DFT results

1. K2HF (space group R-3m): HSE06 computed smallest direct gap 5.66 eV, computed band gap with SOC 4.73 eV